PBEsol run on monoclinic La3NiCu3 intermetallic in C2/m, no. 12, (001) surface, 14.5 Å film finished: density of states within about 0.2 eV of the Fermi level = 0.823 states/eV per atom
optB88-vdW run on tetragonal Hf3TaRh2 intermetallic in P4/mmm, no. 123 finished: calculated band gap = 0.00 eV
rVV10 run on trigonal HgGeSe in P3m1, no. 156, Hg-site Cd (CdHg), 1 in 9 (remark: doubtful: it includes the strain energy of another functional's geometry) finished: substitution energy = 0.05 eV
PBEsol+D3 run on monoclinic LiH3SO in C2/m, no. 12 finished: calculated band gap = 4.24 eV